Computed values

Task: estimate the GGA-PBEsol result for silicon diffusion along the coincidence-site-lattice interface between copper (111) and nitrogen-terminated TiN(111) (4:3 coincidence cell, rotation angle 30°, TiN strained by -2.4% and -2.4%) (remark: the same calculation in r2SCAN missed its lab check; an idealized interface).
Answer: Q along [-101] (formation + migration) 1.16 eV, Q along [1-21] (formation + migration) 1.16 eV, activation energy in the easiest direction minus the bulk value -0.71 eV and activation energy in the easiest direction minus the bulk value, plus the segregation energy -1.07 eV

Task: estimate the RPBE result for Co diffusion along the coincidence-site-lattice interface between Cu(111) and β-Si3N4(0001) (9:1 coincidence cell, rotation angle 0°, Si3N4 strained by -0.3% and -0.3%) (remark: the same calculation in r2SCAN missed its lab check; an idealized interface).
Answer: Q along [-101] (formation + migration) 1.99 eV, Q along [1-21] (formation + migration) 1.99 eV, activation energy in the easiest direction minus the bulk value 0.14 eV and activation energy in the easiest direction minus the bulk value, plus the segregation energy -0.20 eV

Q: What does GGA-PBEsol give for P diffusion along the Σ3(111)[1-10] symmetric tilt GB in fcc Rh (remark: the same calculation in r2SCAN missed its lab check)?
A: The Q along [1-10] (formation + migration) is 2.29 eV, the Q along [11-2] (formation + migration) is 2.29 eV, the activation energy in the easiest direction minus the bulk value is -0.22 eV and the activation energy in the easiest direction minus the bulk value, plus the segregation energy is -0.30 eV.

Task: estimate the RPBE result for diffusion of indium atoms through the body-centred cubic molybdenum lattice (remark: the same calculation in r2SCAN missed its lab check).
Answer: overall diffusion activation energy (migration plus any defect formation) 3.66 eV

Q: What does RPBE give for Ti diffusion along the coincidence interface of Rh(111) with Ti-terminated TiN(111) (16:13 coincidence cell, rotation angle 13.9°, TiN strained by -0.4% and -0.4%) (remark: the same calculation in r2SCAN missed its lab check; an idealized interface; metastable, as the host can rebuild around the defect)?
A: The Q along [-101] (formation + migration) is 3.07 eV, the Q along [1-21] (formation + migration) is 3.07 eV, the activation energy in the easiest direction minus the bulk value is -0.39 eV and the activation energy in the easiest direction minus the bulk value, plus the segregation energy is -0.26 eV.

Task: estimate the r²SCAN result for interface diffusion of Ta along the Rh(111)‖3C-SiC(111) coincidence interface (Si-terminated 3C-SiC) (4:3 coincidence cell, rotation angle 30°, SiC strained by 0.7% and 0.7%) (remark: this method missed its lab check; an idealized interface).
Answer: Q along [-101] (formation + migration) 3.27 eV, Q along [1-21] (formation + migration) 3.27 eV, activation energy in the easiest direction minus the bulk value -0.44 eV and activation energy in the easiest direction minus the bulk value, plus the segregation energy -0.55 eV

Q: What does GGA-PBEsol give for grain boundary diffusion of B along the Σ5 (210)[001] symmetric tilt grain boundary in fcc Cu (remark: the same calculation in r2SCAN missed its lab check)?
A: The Q along [001] (formation + migration) is 1.07 eV.

Q: What does r²SCAN give for Zr diffusion along the coincidence interface of Cu(111) with Al-terminated α-Al2O3(0001) (matched at 13:4 surface cells, rotated by 13.9°, Al2O3 strained by -4.2% and -4.2%) (remark: this method missed its lab check; an idealized interface; metastable, as the host can rebuild around the defect; the cell's two interfaces act on each other across the thin layer)?
A: The Q along [-101] (formation + migration) is 2.84 eV, the Q along [1-21] (formation + migration) is 2.84 eV, the activation energy in the easiest direction minus the bulk value is 1.29 eV and the activation energy in the easiest direction minus the bulk value, plus the segregation energy is -1.65 eV.

Q: What does r²SCAN give for Co diffusion along the Σ13 (31-40)[0001] symmetric tilt grain boundary in hcp Ru (remark: this method missed its lab check)?
A: The Q along [0001] (formation + migration) is 2.74 eV, the Q along [5-720] (formation + migration) is 3.12 eV, the activation energy in the easiest direction minus the bulk value is -2.07 eV and the activation energy in the easiest direction minus the bulk value, plus the segregation energy is -2.70 eV.

Task: estimate the RPBE result for grain boundary diffusion of C along the Σ5 (310)[001] symmetric tilt grain boundary in fcc Au (remark: the same calculation in r2SCAN missed its lab check).
Answer: Q along [001] (formation + migration) 0.56 eV, Q along [1-30] (formation + migration) 0.63 eV, activation energy in the easiest direction minus the bulk value 0.07 eV and activation energy in the easiest direction minus the bulk value, plus the segregation energy -0.70 eV

Q: What does RPBE give for In diffusion along the Cu(111)/Ru(0001) coincidence interface (13:12 lattice match, 16.1° rotation, strains of -2.7% and -2.7% in Ru) (remark: the same calculation in r2SCAN missed its lab check; an idealized interface)?
A: The Q along [-101] (formation + migration) is 1.33 eV, the Q along [1-21] (formation + migration) is 1.33 eV, the activation energy in the easiest direction minus the bulk value is -0.13 eV and the activation energy in the easiest direction minus the bulk value, plus the segregation energy is -0.50 eV.

Task: estimate the RPBE result for S diffusion along the Σ11 (113)[1-10] symmetric tilt grain boundary in fcc Ir (remark: the same calculation in r2SCAN missed its lab check).
Answer: Q along [1-10] (formation + migration) 2.22 eV, Q along [33-2] (formation + migration) 2.93 eV, activation energy in the easiest direction minus the bulk value -0.40 eV and activation energy in the easiest direction minus the bulk value, plus the segregation energy -1.20 eV

Q: What does r²SCAN give for Ag self-diffusion in bulk fcc Ag (remark: this method missed its lab check)?
A: The overall diffusion activation energy (migration plus any defect formation) is 1.45 eV.